HSE06 hybrid DFT gives Nb on Hf's site next to interstitial O in monoclinic HfO2 [P21/c] (charge -2, spin 1/2, about C1 symmetry, nucleus: Hf with 7 O at 2.04 to 2.24 Å, 4.14 Å from the atom with the most spin) (remark: hardly checked against measurements for such a metal; the isotropic part lacks core polarization) a ¹⁷⁷Hf A-tensor eigenvalue of smallest magnitude of 3.57 MHz, a ¹⁷⁷Hf A-tensor eigenvalue of intermediate magnitude of 3.62 MHz and a principal component of A(¹⁷⁷Hf) with the largest absolute value of 4.67 MHz.